DFT results

According to r²SCAN+rVV10, hexagonal MoSe2(0001) covered by cubic YN(100) has an interfacial work of separation of 0.562 J/m2, a shortest distance across the interface of 3.18 Å and an interfacial dipole shift of -1.01 eV.